Simulation summary

At the PET-OMat-S (machine-learned potential) level, a neutral C vacancy (next to 1 Mo, 3 Ta and 2 V) in Ta4VMoC4 (P-1) (30-atom cell, from the pure elements) shows a formation energy of 1.2 eV. According to GGA-PBEsol, a neutral Al(In) center (site 2 of 2) in ScIn2Al3N6 (No. 8) (36-atom supercell, referenced to the pure elements) has a formation energy of -3.1 eV.